{"compound": "CdHgTe2", "space_group": "P3m1", "system": "+1.5% (0001) biaxial strain", "method": "GGA-PBEsol", "strain-induced change in total energy [meV/atom]": 3.304, "avg. in-plane stress (+ = tension) [GPa]": 1.064}